an O vacancy near the interface of amorphous SiO2 on amorphous InGaZnO4, 5.6 Å into the amorphous SiO2 from interface 1, at a site bonded to 2 Si; TASK (remark: one site in one model; one charge is only metastable; not converged with the cell's size; the same calculation in HSE06 missed its lab check); trap energy ET − EV for the +1/0 transition, with respect to the a-InGaZnO4 valence band 2.52 eV
oxygen vacancy near the a-Al2O3/a-InGaZnO4 interface, at a depth of 0.7 Å in amorphous InGaZnO4 from interface 2, with 1 Al, 1 Ga and 1 In nearest neighbors; HISS (remark: one site in one model; one charge is only metastable; not converged with the cell's size; a lower structure may be missing; the same calculation in HSE06 missed its lab check); trap energy ET − EV for the +2/+1 transition, with respect to the a-InGaZnO4 valence band 4.85 eV